We ran PBEsol on HSE06 geometries on vanadium incorporated on the Y sublattice in cubic Y₂O₃ [Ia-3, no. 206] (charge -1, spin 3/2, on the Y site with 6 O at a mean 2.28 Å, about S6 symmetry, nucleus: Y with 6 O at 2.23 to 2.33 Å, 3.45 Å from the atom with the most spin, mean of 6 alike) (remark: hardly checked against measurements for such a metal; the isotropic part lacks core polarization) and found that its isotropic ⁸⁹Y hyperfine coupling a is -1.46 MHz and its axial ⁸⁹Y hyperfine coupling b (A∥ = a + 2b) is -0.09 MHz.
We ran DD-PBE0 on HSE06 geometries on a F–Y defect pair (F_O–Y_Zr) in monoclinic ZrO₂ [P2₁/c, no. 14] (charge +1, spin 1/2, on the O site with 3 Zr at a mean 2.09 Å, about C1 symmetry, nucleus: Y with 6 O at 2.17 to 2.40 Å and 1 F at 2.23 Å, part of the defect, 2.4 Å from the atom with the most spin) (remark: the isotropic part lacks core polarization) and found that its isotropic ⁸⁹Y hyperfine coupling a is 1.78 MHz and its axial ⁸⁹Y hyperfine coupling b (A∥ = a + 2b) is -0.75 MHz.